Computed values

1. D022 titanium trialuminide in No. 139: PET-OMat-S (machine-learned potential) volume 15.8 Å3/atom
2. orthorhombic SnZrSe₄ in No. 74, +1% biaxial strain in the (100) plane: GGA-PBE volume 28.1 Å3/atom
3. hexagonal ordered Sn₀.₂₅Ge₀.₇₅Cl₂ in No. 187: rev-vdW-DF2 volume 28.5 Å3/atom
4. cubic Cr₄Mg₃O₆F₆ in No. 217: PBE+U volume 14.0 Å3/atom
5. trigonal PtPF in No. 156, at 2 GPa: rev-vdW-DF2 volume 15.4 Å3/atom
6. orthorhombic Cd₂SbTaAs₄ in No. 25: PET-OMAD-S+D3(BJ) (machine-learned potential) volume 26.5 Å3/atom
7. tetragonal Fe₂Si₅ in No. 123, +3% biaxial strain in the (001) plane: PET-OMAD-S (machine-learned potential) volume 13.5 Å3/atom
8. rhombohedral Zn₃CdS₂Se₂ in No. 160, +2.4% biaxial strain in the (11-20) plane: Stillinger-Weber (force field) volume 23.1 Å3/atom
9. monoclinic SnZrGe₄Si₂O₁₆ in No. 8: r²SCAN volume 9.7 Å3/atom
10. tetragonal ordered Ge₀.₅Si₂.₅N₄ in No. 82: SevenNet-l3i5+D3(BJ) (machine-learned potential) volume 9.8 Å3/atom
11. Ti4S2Se3Te3 in P3m1: vdW-DF-cx volume 22.4 Å3/atom
12. V4Si3Ge in Pmmm: PET-OMAD-S (machine-learned potential) volume 12.9 Å3/atom
13. hexagonal VHfN₂ in No. 187: PET-OMAD-S (machine-learned potential) volume 9.8 Å3/atom
14. cubic Mo₃Ag in No. 221: GGA-PBE volume 15.9 Å3/atom
15. trigonal ordered In₀.₅Ga₀.₅P in No. 156, -1% uniaxial strain along [0001]: PBEsol+D3(BJ) volume 22.2 Å3/atom
16. tetragonal HfZn₄SiO₈ in No. 82: GGA-PBEsol volume 12.4 Å3/atom